Simulation summary

[DFT-LDA] PtTeCl₂ (space group P2₁/m), Se atom occupying a Cl lattice site (1-fold site), 1 in 16 (remark: doubtful: the moment doesn't fit the electron count, so bands are partly filled on this k-mesh): net spin magnetic moment per cell = 0.834 μ_B, largest single-site spin moment (m_max) = 0.246 μ_B
[r2SCAN meta-GGA] Sr₄SbBr₅ (space group C2/m): harmonic average of the effective mass of holes over crystal directions = 0.635 m0
[mBEEF] CaIrNi (space group C2/m), neutral Ni-on-Ir antisite, 36-atom cell, from the pure elements (remark: doubtful: it includes the strain energy of another functional's geometry): defect formation enthalpy ΔHf = 0.60 eV
[MACE-MPA-0 (machine-learned potential)] LaAu₂In (space group P6₃/mmc): incompressibility = 73 GPa
[r2SCAN meta-GGA] CrPt₂Ni (space group P4/mmm), Mn atom occupying a Cr lattice site, 1 in 8: D(E) averaged from about 0.4 eV below to about 0.4 eV above EF = 0.892 states/eV per atom, spin polarisation of the electronic states near the Fermi level = 20.69 %, net spin magnetic moment per cell = 32.47 μ_B, largest single-site spin moment (m_max) = 3.973 μ_B
[PET-MAD-S 1.6 (machine-learned potential)] Mo5Al3 (space group I4/mcm), (001) surface, 11.1 Å film: surface energy σ = 2.60 J/m^2
[r2SCAN meta-GGA] ordered W₀.₈₇₅Mo₀.₁₂₅N (space group P2), neutral antisite Mo on the W sublattice (site 3 of 4), 32-atom cell: mean outward relaxation of the nearest neighbours around the defect = 0.038 Å, largest atomic shift in the host crystal = 0.047 Å
[DFT (PBEsol)] InAl3P3As (space group Cm), (010) surface, 9.9 Å film: E_vac − E_VBM = 5.52 eV